Simulation summary

Compound	Space group	System	Method	Result
Mo3Ti2As4	No. 12	-	r2SCAN	crystal density 7.25 g/cm³; formation energy ΔE_cp relative to the most competing phases 24 meV/atom; cohesive energy (E_coh) 4.80 eV atom⁻¹; D(E_F) 0.45 per eV per atom
KHgTaTe4	I222	-	r2SCAN	crystal density 5.59 g/cm³; cohesive energy (E_coh) 3.12 eV atom⁻¹
Ni6VSi	No. 123	-	r2SCAN	crystal density 8.41 g/cm³; formation energy ΔE_cp relative to the most competing phases 18 meV/atom; cohesive energy (E_coh) 4.97 eV atom⁻¹; D(E_F) 0.57 per eV per atom
Fe3Ni6Si3O16	No. 160	-	r2SCAN	crystal density 5.31 g/cm³; formation energy ΔE_cp relative to the most competing phases 34 meV/atom; cohesive energy (E_coh) 5.48 eV atom⁻¹; D(E_F) 0.31 per eV per atom
AgMgAs	No. 216	-	HSEsol	crystal density 5.84 g/cm³
LaTiSbO	P4/nmm	no spin	r2SCAN+rVV10	crystal density 6.29 g/cm³; cohesive energy (E_coh) 5.74 eV atom⁻¹; D(E_F) 0.71 per eV per atom
BiAuRb2	No. 194	-	r2SCAN+rVV10	crystal density 6.68 g/cm³; formation energy ΔE_cp relative to the most competing phases 113 meV/atom; cohesive energy (E_coh) 2.38 eV atom⁻¹; D(E_F) 0.06 per eV per atom
LiHo(CN2)2	C2/m	-	r2SCAN+rVV10	crystal density 4.22 g/cm³
RhTi3	No. 223	-	PBE	crystal density 6.46 g/cm³; formation energy ΔE_cp relative to the most competing phases 51 meV/atom; cohesive energy (E_coh) 5.81 eV atom⁻¹; D(E_F) 1.64 per eV per atom
GdNa3Cl6	No. 148	-	r2SCAN	crystal density 2.71 g/cm³; formation energy ΔE_cp relative to the most competing phases 12 meV/atom; cohesive energy (E_coh) 3.80 eV atom⁻¹
CuBe2GaS4	Pmn21	-	PBE	crystal density 3.47 g/cm³; formation energy ΔE_cp relative to the most competing phases 30 meV/atom; cohesive energy (E_coh) 4.03 eV atom⁻¹
MnHf2B2	No. 127	-	r2SCAN	crystal density 11.71 g/cm³; formation energy ΔE_cp relative to the most competing phases 63 meV/atom; cohesive energy (E_coh) 6.30 eV atom⁻¹; D(E_F) 0.28 per eV per atom
Al7Mg5Sc8	No. 166	-	PBE	crystal density 2.74 g/cm³; formation energy ΔE_cp relative to the most competing phases 18 meV/atom; cohesive energy (E_coh) 3.53 eV atom⁻¹; D(E_F) 0.47 per eV per atom
CsRb2TaTe5	Cm	-	r2SCAN+rVV10	crystal density 5.01 g/cm³; formation energy ΔE_cp relative to the most competing phases 98 meV/atom; cohesive energy (E_coh) 3.39 eV atom⁻¹
IrSBr	No. 147	-	r2SCAN+rVV10	crystal density 8.39 g/cm³; formation energy ΔE_cp relative to the most competing phases 33 meV/atom; cohesive energy (E_coh) 4.48 eV atom⁻¹
Fe4Ra3O8Cl2	No. 12	-	r2SCAN	crystal density 5.76 g/cm³; formation energy ΔE_cp relative to the most competing phases 94 meV/atom; cohesive energy (E_coh) 5.02 eV atom⁻¹